DFT results

Calculations on the (331) surface of Heusler ScPd2Sn (Fm-3m) with r2SCAN meta-GGA yield a surface energy γ of 1.35 J m⁻².